Computed values

formula & system & theory & remark & result \\
\hline
a free-standing (101) film of 5 cation layers cut from tetragonal (P42/nmc) Hf0.5Zr0.5O2 & indexed on a 3.6 × 3.6 × 5.2 Å cell, Hf and Zr in alternate planes, 2×1 cell, bare & r2SCAN+rVV10 & this method missed its lab check & Δd_1,2/d_bulk (cation layers counted from the surface, average of both surfaces) -1.9 %; Δd_2,3/d_bulk (cation layers counted from the surface, average of both surfaces) -0.3 % \\
free-standing (100) slab of tetragonal (P42/nmc) ZrO2 with 8 cation layers & indexed on a 3.6 × 3.6 × 5.2 Å cell, bare & r2SCAN+rVV10 & this method missed its lab check; the film left that phase as it relaxed, and what it became depends on the search & Δd_1,2/d_bulk (cation layers counted from the surface, average of both surfaces) -35.0 %; Δd_2,3/d_bulk (cation layers counted from the surface, average of both surfaces) 37.7 %; Δd_3,4/d_bulk (cation layers counted from the surface, average of both surfaces) -26.0 %; Δd_4,5/d_bulk (cation layers counted from the surface, average of both surfaces) 30.9 % \\